orthorhombic CrLu₂SbO₇ (space group No. 74), temperature: 300 | r²SCAN+U (remark: without scattering by spins) | phonon thermal conductivity κph in the direction where it is highest, from the Boltzmann equation with r2SCAN+U at 300 K: 2.36 W/(m K) | r2SCAN+U BTE mean phonon thermal conductivity at 300 K neglecting phonon-isotope scattering: 2.13 W/(m K) | lattice thermal conductivity along the a axis at 300 K from the Boltzmann transport equation with r2SCAN+U: 2.36 W/(m K) | κ_lat,b (300 K, BTE, r²SCAN+U): 2.05 W/(m K) | lattice thermal conductivity along the c axis at 300 K (BTE, r2SCAN+U): 1.98 W/(m K)
MgNiO2 (space group R-3m), temperature: 300, grain: 20 | r²SCAN+U (remark: without scattering by spins) | phonon thermal conductivity κph in the direction where it is highest, from the Boltzmann equation with r2SCAN+U at 300 K: 27.35 W/(m K) | r2SCAN+U BTE mean phonon thermal conductivity at 300 K neglecting phonon-isotope scattering: 27.36 W/(m K) | lattice thermal conductivity along the a axis at 300 K from the Boltzmann transport equation with r2SCAN+U: 27.35 W/(m K) | κ_lat,b (300 K, BTE, r²SCAN+U): 27.35 W/(m K) | lattice thermal conductivity along the c axis at 300 K (BTE, r2SCAN+U): 22.66 W/(m K)
monoclinic Ag₂Zn₂FeP₃O₁₂ (space group No. 15), temperature: 300 | r²SCAN+U (remark: without scattering by spins) | phonon thermal conductivity κph in the direction where it is highest, from the Boltzmann equation with r2SCAN+U at 300 K: 1.47 W/(m K) | r2SCAN+U BTE mean phonon thermal conductivity at 300 K neglecting phonon-isotope scattering: 1.23 W/(m K) | lattice thermal conductivity along the a axis at 300 K from the Boltzmann transport equation with r2SCAN+U: 1.47 W/(m K) | κ_lat,b (300 K, BTE, r²SCAN+U): 0.85 W/(m K) | lattice thermal conductivity along the c axis at 300 K (BTE, r2SCAN+U): 1.37 W/(m K)
monoclinic MgCu₂O₄ (space group No. 10), temperature: 300 | r²SCAN+U | phonon thermal conductivity κph in the direction where it is highest, from the Boltzmann equation with r2SCAN+U at 300 K: 62.53 W/(m K) | r2SCAN+U BTE mean phonon thermal conductivity at 300 K neglecting phonon-isotope scattering: 27.33 W/(m K) | four-phonon contribution to the total scattering rate of heat-carrying phonons at 300 K (BTE, r2SCAN+U): 8.0 % | phonon mean free path at 50% cumulative lattice thermal conductivity at 300 K (BTE, r2SCAN+U): 40.9 nm | lattice thermal conductivity along the a axis at 300 K from the Boltzmann transport equation with r2SCAN+U: 7.95 W/(m K) | κ_lat,b (300 K, BTE, r²SCAN+U): 62.53 W/(m K)
trigonal Co₃CuAg₂O₆ (space group No. 164), temperature: 300 | r²SCAN+U | phonon thermal conductivity κph in the direction where it is highest, from the Boltzmann equation with r2SCAN+U at 300 K: 88.19 W/(m K) | r2SCAN+U BTE mean phonon thermal conductivity at 300 K neglecting phonon-isotope scattering: 69.97 W/(m K) | four-phonon contribution to the total scattering rate of heat-carrying phonons at 300 K (BTE, r2SCAN+U): 8.3 % | phonon mean free path at 50% cumulative lattice thermal conductivity at 300 K (BTE, r2SCAN+U): 82.4 nm | lattice thermal conductivity along the a axis at 300 K from the Boltzmann transport equation with r2SCAN+U: 88.19 W/(m K) | κ_lat,b (300 K, BTE, r²SCAN+U): 88.19 W/(m K)
Cs3NiO3 (space group P-1), temperature: 300 | r²SCAN+U (remark: without scattering by spins) | phonon thermal conductivity κph in the direction where it is highest, from the Boltzmann equation with r2SCAN+U at 300 K: 0.61 W/(m K) | r2SCAN+U BTE mean phonon thermal conductivity at 300 K neglecting phonon-isotope scattering: 0.52 W/(m K) | lattice thermal conductivity along the a axis at 300 K from the Boltzmann transport equation with r2SCAN+U: 0.48 W/(m K) | κ_lat,b (300 K, BTE, r²SCAN+U): 0.60 W/(m K) | lattice thermal conductivity along the c axis at 300 K (BTE, r2SCAN+U): 0.53 W/(m K)
orthorhombic TiTl₂O₃ (space group No. 62), temperature: 300 | r²SCAN+U | phonon thermal conductivity κph in the direction where it is highest, from the Boltzmann equation with r2SCAN+U at 300 K: 1.64 W/(m K) | r2SCAN+U BTE mean phonon thermal conductivity at 300 K neglecting phonon-isotope scattering: 1.12 W/(m K) | four-phonon contribution to the total scattering rate of heat-carrying phonons at 300 K (BTE, r2SCAN+U): 17.4 % | phonon mean free path at 50% cumulative lattice thermal conductivity at 300 K (BTE, r2SCAN+U): 6.0 nm | lattice thermal conductivity along the a axis at 300 K from the Boltzmann transport equation with r2SCAN+U: 0.82 W/(m K) | κ_lat,b (300 K, BTE, r²SCAN+U): 1.64 W/(m K)
orthorhombic Pd₃CuO₄ (space group No. 53), temperature: 300 | r²SCAN+U (remark: without scattering by spins) | phonon thermal conductivity κph in the direction where it is highest, from the Boltzmann equation with r2SCAN+U at 300 K: 58.87 W/(m K) | r2SCAN+U BTE mean phonon thermal conductivity at 300 K neglecting phonon-isotope scattering: 61.10 W/(m K) | lattice thermal conductivity along the a axis at 300 K from the Boltzmann transport equation with r2SCAN+U: 58.67 W/(m K) | κ_lat,b (300 K, BTE, r²SCAN+U): 50.78 W/(m K) | lattice thermal conductivity along the c axis at 300 K (BTE, r2SCAN+U): 58.87 W/(m K)
monoclinic Ni₂O₃ (space group No. 10), temperature: 300 | r²SCAN+U (remark: without scattering by spins) | phonon thermal conductivity κph in the direction where it is highest, from the Boltzmann equation with r2SCAN+U at 300 K: 41.93 W/(m K) | r2SCAN+U BTE mean phonon thermal conductivity at 300 K neglecting phonon-isotope scattering: 21.75 W/(m K) | lattice thermal conductivity along the a axis at 300 K from the Boltzmann transport equation with r2SCAN+U: 9.24 W/(m K) | κ_lat,b (300 K, BTE, r²SCAN+U): 41.93 W/(m K) | lattice thermal conductivity along the c axis at 300 K (BTE, r2SCAN+U): 9.23 W/(m K)
monoclinic TiPt₂O₆ (space group No. 12), temperature: 300 | r²SCAN+U | phonon thermal conductivity κph in the direction where it is highest, from the Boltzmann equation with r2SCAN+U at 300 K: 59.01 W/(m K) | r2SCAN+U BTE mean phonon thermal conductivity at 300 K neglecting phonon-isotope scattering: 31.74 W/(m K) | four-phonon contribution to the total scattering rate of heat-carrying phonons at 300 K (BTE, r2SCAN+U): 6.0 % | phonon mean free path at 50% cumulative lattice thermal conductivity at 300 K (BTE, r2SCAN+U): 102.7 nm | lattice thermal conductivity along the a axis at 300 K from the Boltzmann transport equation with r2SCAN+U: 22.06 W/(m K) | κ_lat,b (300 K, BTE, r²SCAN+U): 59.01 W/(m K)
rhombohedral Ni₃ZnMgO₈ (space group No. 166), temperature: 300 | r²SCAN+U | phonon thermal conductivity κph in the direction where it is highest, from the Boltzmann equation with r2SCAN+U at 300 K: 24.36 W/(m K) | r2SCAN+U BTE mean phonon thermal conductivity at 300 K neglecting phonon-isotope scattering: 19.24 W/(m K) | four-phonon contribution to the total scattering rate of heat-carrying phonons at 300 K (BTE, r2SCAN+U): 5.3 % | phonon mean free path at 50% cumulative lattice thermal conductivity at 300 K (BTE, r2SCAN+U): 53.2 nm | lattice thermal conductivity along the a axis at 300 K from the Boltzmann transport equation with r2SCAN+U: 24.36 W/(m K) | κ_lat,b (300 K, BTE, r²SCAN+U): 24.36 W/(m K)
SmBiV2W2O12 (space group P21), temperature: 300 | r²SCAN+U (remark: without scattering by spins) | phonon thermal conductivity κph in the direction where it is highest, from the Boltzmann equation with r2SCAN+U at 300 K: 3.37 W/(m K) | r2SCAN+U BTE mean phonon thermal conductivity at 300 K neglecting phonon-isotope scattering: 2.59 W/(m K) | lattice thermal conductivity along the a axis at 300 K from the Boltzmann transport equation with r2SCAN+U: 2.39 W/(m K) | κ_lat,b (300 K, BTE, r²SCAN+U): 3.37 W/(m K) | lattice thermal conductivity along the c axis at 300 K (BTE, r2SCAN+U): 1.99 W/(m K)
trigonal RhGaCu₂O₄ (space group No. 164), temperature: 300 | r²SCAN+U | phonon thermal conductivity κph in the direction where it is highest, from the Boltzmann equation with r2SCAN+U at 300 K: 42.00 W/(m K) | r2SCAN+U BTE mean phonon thermal conductivity at 300 K neglecting phonon-isotope scattering: 35.22 W/(m K) | four-phonon contribution to the total scattering rate of heat-carrying phonons at 300 K (BTE, r2SCAN+U): 12.6 % | phonon mean free path at 50% cumulative lattice thermal conductivity at 300 K (BTE, r2SCAN+U): 121.6 nm | lattice thermal conductivity along the a axis at 300 K from the Boltzmann transport equation with r2SCAN+U: 30.91 W/(m K) | κ_lat,b (300 K, BTE, r²SCAN+U): 30.91 W/(m K)
rhombohedral WBO₃ (space group No. 167), temperature: 300 | r²SCAN+U (remark: without scattering by spins) | phonon thermal conductivity κph in the direction where it is highest, from the Boltzmann equation with r2SCAN+U at 300 K: 36.11 W/(m K) | r2SCAN+U BTE mean phonon thermal conductivity at 300 K neglecting phonon-isotope scattering: 36.10 W/(m K) | lattice thermal conductivity along the a axis at 300 K from the Boltzmann transport equation with r2SCAN+U: 36.11 W/(m K) | κ_lat,b (300 K, BTE, r²SCAN+U): 36.11 W/(m K) | lattice thermal conductivity along the c axis at 300 K (BTE, r2SCAN+U): 33.61 W/(m K)
monoclinic Ti₂GdLaO₇ (space group No. 4), temperature: 300 | r²SCAN+U (remark: without scattering by spins) | phonon thermal conductivity κph in the direction where it is highest, from the Boltzmann equation with r2SCAN+U at 300 K: 3.63 W/(m K) | r2SCAN+U BTE mean phonon thermal conductivity at 300 K neglecting phonon-isotope scattering: 2.95 W/(m K) | lattice thermal conductivity along the a axis at 300 K from the Boltzmann transport equation with r2SCAN+U: 3.63 W/(m K) | κ_lat,b (300 K, BTE, r²SCAN+U): 3.15 W/(m K) | lattice thermal conductivity along the c axis at 300 K (BTE, r2SCAN+U): 2.11 W/(m K)
tetragonal CuBO₂ (space group No. 122), temperature: 300, grain: 20 | r²SCAN+U | phonon thermal conductivity κph in the direction where it is highest, from the Boltzmann equation with r2SCAN+U at 300 K: 8.92 W/(m K) | r2SCAN+U BTE mean phonon thermal conductivity at 300 K neglecting phonon-isotope scattering: 8.72 W/(m K) | four-phonon contribution to the total scattering rate of heat-carrying phonons at 300 K (BTE, r2SCAN+U): 23.5 % | phonon mean free path at 50% cumulative lattice thermal conductivity at 300 K (BTE, r2SCAN+U): 43.3 nm | lattice thermal conductivity along the a axis at 300 K from the Boltzmann transport equation with r2SCAN+U: 8.49 W/(m K) | κ_lat,b (300 K, BTE, r²SCAN+U): 8.49 W/(m K)
rhombohedral Rh₆Au₆Co₇Ag₇O₂₆ (space group No. 148), temperature: 300, grain: 50 | r²SCAN+U | phonon thermal conductivity κph in the direction where it is highest, from the Boltzmann equation with r2SCAN+U at 300 K: 21.64 W/(m K) | r2SCAN+U BTE mean phonon thermal conductivity at 300 K neglecting phonon-isotope scattering: 20.19 W/(m K) | four-phonon contribution to the total scattering rate of heat-carrying phonons at 300 K (BTE, r2SCAN+U): 13.7 % | phonon mean free path at 50% cumulative lattice thermal conductivity at 300 K (BTE, r2SCAN+U): 71.4 nm | lattice thermal conductivity along the a axis at 300 K from the Boltzmann transport equation with r2SCAN+U: 21.64 W/(m K) | κ_lat,b (300 K, BTE, r²SCAN+U): 21.64 W/(m K)
tetragonal V₃Mn₂Pb₂NaO₁₂ (space group No. 142), temperature: 300 | r²SCAN+U (remark: without scattering by spins) | phonon thermal conductivity κph in the direction where it is highest, from the Boltzmann equation with r2SCAN+U at 300 K: 0.94 W/(m K) | r2SCAN+U BTE mean phonon thermal conductivity at 300 K neglecting phonon-isotope scattering: 0.91 W/(m K) | lattice thermal conductivity along the a axis at 300 K from the Boltzmann transport equation with r2SCAN+U: 0.90 W/(m K) | κ_lat,b (300 K, BTE, r²SCAN+U): 0.90 W/(m K) | lattice thermal conductivity along the c axis at 300 K (BTE, r2SCAN+U): 0.94 W/(m K)
monoclinic CuNaO₂ (space group No. 12), temperature: 300 | r²SCAN+U | phonon thermal conductivity κph in the direction where it is highest, from the Boltzmann equation with r2SCAN+U at 300 K: 41.05 W/(m K) | r2SCAN+U BTE mean phonon thermal conductivity at 300 K neglecting phonon-isotope scattering: 19.11 W/(m K) | four-phonon contribution to the total scattering rate of heat-carrying phonons at 300 K (BTE, r2SCAN+U): 13.9 % | phonon mean free path at 50% cumulative lattice thermal conductivity at 300 K (BTE, r2SCAN+U): 25.7 nm | lattice thermal conductivity along the a axis at 300 K from the Boltzmann transport equation with r2SCAN+U: 6.31 W/(m K) | κ_lat,b (300 K, BTE, r²SCAN+U): 41.05 W/(m K)
rhombohedral Cu₃GeTa₃O₁₁ (space group No. 167), temperature: 300 | r²SCAN+U | phonon thermal conductivity κph in the direction where it is highest, from the Boltzmann equation with r2SCAN+U at 300 K: 2.87 W/(m K) | r2SCAN+U BTE mean phonon thermal conductivity at 300 K neglecting phonon-isotope scattering: 2.64 W/(m K) | four-phonon contribution to the total scattering rate of heat-carrying phonons at 300 K (BTE, r2SCAN+U): 21.2 % | phonon mean free path at 50% cumulative lattice thermal conductivity at 300 K (BTE, r2SCAN+U): 10.9 nm | lattice thermal conductivity along the a axis at 300 K from the Boltzmann transport equation with r2SCAN+U: 2.51 W/(m K) | κ_lat,b (300 K, BTE, r²SCAN+U): 2.51 W/(m K)
PbCu6O8 (space group Fm-3m), temperature: 300, grain: 50 | r²SCAN+U (remark: without scattering by spins) | phonon thermal conductivity κph in the direction where it is highest, from the Boltzmann equation with r2SCAN+U at 300 K: 15.47 W/(m K) | r2SCAN+U BTE mean phonon thermal conductivity at 300 K neglecting phonon-isotope scattering: 15.85 W/(m K) | lattice thermal conductivity along the a axis at 300 K from the Boltzmann transport equation with r2SCAN+U: 15.47 W/(m K) | κ_lat,b (300 K, BTE, r²SCAN+U): 15.47 W/(m K) | lattice thermal conductivity along the c axis at 300 K (BTE, r2SCAN+U): 15.47 W/(m K)
MoOF2 (space group Cmcm), temperature: 300 | r²SCAN+U+rVV10 (remark: without scattering by spins) | phonon thermal conductivity κph in the direction where it is highest, from the Boltzmann equation with r2SCAN+U at 300 K: 9.57 W/(m K) | r2SCAN+U BTE mean phonon thermal conductivity at 300 K neglecting phonon-isotope scattering: 6.79 W/(m K) | lattice thermal conductivity along the a axis at 300 K from the Boltzmann transport equation with r2SCAN+U: 9.57 W/(m K) | κ_lat,b (300 K, BTE, r²SCAN+U): 1.94 W/(m K) | lattice thermal conductivity along the c axis at 300 K (BTE, r2SCAN+U): 8.72 W/(m K)
rhombohedral MgTiB₂O₆ (space group No. 148), temperature: 300 | r²SCAN+U | phonon thermal conductivity κph in the direction where it is highest, from the Boltzmann equation with r2SCAN+U at 300 K: 15.35 W/(m K) | r2SCAN+U BTE mean phonon thermal conductivity at 300 K neglecting phonon-isotope scattering: 13.99 W/(m K) | four-phonon contribution to the total scattering rate of heat-carrying phonons at 300 K (BTE, r2SCAN+U): 4.7 % | phonon mean free path at 50% cumulative lattice thermal conductivity at 300 K (BTE, r2SCAN+U): 25.6 nm | lattice thermal conductivity along the a axis at 300 K from the Boltzmann transport equation with r2SCAN+U: 15.35 W/(m K) | κ_lat,b (300 K, BTE, r²SCAN+U): 15.35 W/(m K)
tetragonal CuO (space group No. 131), temperature: 300 | r²SCAN+U (remark: without scattering by spins) | phonon thermal conductivity κph in the direction where it is highest, from the Boltzmann equation with r2SCAN+U at 300 K: 68.40 W/(m K) | r2SCAN+U BTE mean phonon thermal conductivity at 300 K neglecting phonon-isotope scattering: 58.10 W/(m K) | lattice thermal conductivity along the a axis at 300 K from the Boltzmann transport equation with r2SCAN+U: 68.40 W/(m K) | κ_lat,b (300 K, BTE, r²SCAN+U): 68.40 W/(m K) | lattice thermal conductivity along the c axis at 300 K (BTE, r2SCAN+U): 32.45 W/(m K) [expt.: CuO (C2/c): thermal conductivity 17.7 W/(m K) (ceramic, 311 K, bulk density 6.76 g/cm3), thermal conductivity 13.5 W/(m K) (298 K)]